Simulation summary

* rutile titanium(IV) oxide [P42/mnm], (H_i–H_i) defect complex, charge +2, atom: Ti with 6 O at 1.83 to 2.15 Å, 2.4 Å from the defect: r²SCAN ΔSCF (remark: such values missed their lab check, which had only other elements) Ti 2p core-level binding energy shift from the defect-free crystal -0.10 eV, initial-state contribution to the Ti 2p core-level shift relative to the perfect crystal -0.20 eV, final-state contribution to the Ti 2p core-level shift relative to the perfect crystal 0.10 eV
* monoclinic HfO2(010) between TiN(001) electrodes with 7.5 more O per nm², Ti atom (bonded to 3 O at 1.99 to 2.10 Å and 3 N at 2.10 to 2.21 Å; 4.0 Å from the defect's centre; 0.4 Å outside the electrode's outer plane) at Al on N's site (in the electrode's outer plane) in a stack: PBEsol ΔSCF on r²SCAN geometries (remark: atoms' shifts narrowly missed their lab check; one small model of the interface; includes a wider rearrangement of the stack; atoms move off their sites) E_B(Ti 2p, with defect) − E_B(Ti 2p, same atom without defect) 0.14 eV, Ti 2p core-level shift in the initial-state approximation, with respect to the same atom in the absence of the defect 0.29 eV, final-state contribution to the Ti 2p core-level shift relative to the same atom without the defect -0.15 eV